DFT results

Zr2GaSb3 (space group P-4m2, #115), neutral Ga antisite on the Zr site, 24-atom host supercell, chemical potentials taken from the elemental phases by r2SCAN -> E_form 3.73 eV
Si3CGe2 (space group Cm), neutral Si vacancy (site 3 of 3), 36-atom cell, from the pure elements by PET-OMat-S (machine-learned potential) -> E_form 2.82 eV